Simulation summary

| Crystal | Symmetry | System | Functional | Remark | Result |
|---|---|---|---|---|---|
| ordered Hf0.5Zr0.5B2 | P6/mmm, #191 | 2 + 2 superlattice | PET-OMat-S (machine-learned potential) | - | C44 253.3 GPa; Hill-averaged Poisson ratio 0.127; polycrystalline longitudinal elastic wave velocity v_l 7.960 km/s; transverse sound velocity v_t of the polycrystalline aggregate 5.201 km/s; Debye temperature from elastic wave velocities 784.5 K |
| Ta3Fe2 | I4/mmm, #139 | - | PET-OMat-S (machine-learned potential) | - | C44 62.32 GPa; highest Γ-point phonon frequency of the simulation cell 230.4 cm⁻¹; Hill-averaged Poisson ratio 0.371; polycrystalline longitudinal elastic wave velocity v_l 4.379 km/s; transverse sound velocity v_t of the polycrystalline aggregate 1.984 km/s; Debye temperature from elastic wave velocities 267.0 K |
| Cr2Ga | I4/mmm, #139 | - | r²SCAN | - | C44 113.8 GPa; Hill-averaged Poisson ratio 0.273; polycrystalline longitudinal elastic wave velocity v_l 6.747 km/s; transverse sound velocity v_t of the polycrystalline aggregate 3.770 km/s; Debye temperature from elastic wave velocities 542.0 K |
| Co2PtAl3 | P4/mmm, #123 | - | SevenNet-0 (machine-learned potential) | doubtful: it relaxed to a cell whose proportions differ from the given one's by over 8% | C44 56.32 GPa; highest Γ-point phonon frequency of the simulation cell 327.8 cm⁻¹; Hill-averaged Poisson ratio 0.396; polycrystalline longitudinal elastic wave velocity v_l 5.207 km/s; transverse sound velocity v_t of the polycrystalline aggregate 2.157 km/s; Debye temperature from elastic wave velocities 311.4 K |
| InBiTe2 | R-3m, #166 | - | PET-OMAD-S+D3(BJ) (machine-learned potential) | - | C44 42.86 GPa; Hill-averaged Poisson ratio 0.320; polycrystalline longitudinal elastic wave velocity v_l 2.892 km/s; transverse sound velocity v_t of the polycrystalline aggregate 1.488 km/s; Debye temperature from elastic wave velocities 159.7 K |
| BaMgSbH | P4/nmm, #129 | - | PET-OMat-S (machine-learned potential) | - | C44 28.31 GPa; highest Γ-point phonon frequency of the simulation cell 721.1 cm⁻¹; Hill-averaged Poisson ratio 0.218; polycrystalline longitudinal elastic wave velocity v_l 3.493 km/s; transverse sound velocity v_t of the polycrystalline aggregate 2.097 km/s; Debye temperature from elastic wave velocities 233.2 K |
| BaLi2O2 | I4_1/amd, #141 | - | rigid-ion Morse (force field) | - | C44 14.48 GPa; highest Γ-point phonon frequency of the simulation cell 960.4 cm⁻¹; Hill-averaged Poisson ratio 0.324; polycrystalline longitudinal elastic wave velocity v_l 4.487 km/s; transverse sound velocity v_t of the polycrystalline aggregate 2.292 km/s; Debye temperature from elastic wave velocities 301.7 K |